Formula & Symmetry & Case & Functional & Remark & Calculated VBM–CBM gap [eV] & lab value \\
\hline
NaDySe2 & R-3m & - & HSE06 hybrid DFT & doubtful: the run may have ended in a false, metastable or unconverged electronic or spin state & 0.00 & - \\
ordered Cu$_2$CdSn$_{0.5}$Si$_{0.5}$SSe$_3$ & Cm, no. 8 & - & N12-SX & - & 1.16 & - \\
Co3Si & Pmmn & (100) surface, 4.0 Å film & HSE06 hybrid DFT & - & 0.00 & bulk Co3Si (phase not stated): band gap = 0 eV (metallic, no gap) \\
Ba2AuCu & Amm2 & - & r2SCAN meta-GGA & - & 0.00 & - \\
HfMoGe & Pnma & (001) surface, 12.4 Å film & HISS+SOC & - & 0.00 & - \\
MgCd2Se3 & Imm2 & (010) surface, 19.2 Å film & PBEsol+D3(BJ) & - & 1.37 & - \\
ordered Mg$_{0.5}$Zn$_{0.25}$Cd$_{0.25}$Te$_{0.125}$S$_{0.125}$Se$_{0.75}$ & Cm, no. 8 & - & WC & - & 1.13 & - \\
Cu2In & Cmcm & (001) surface, 4.3 Å film & BEEF-vdW & - & 0.00 & - \\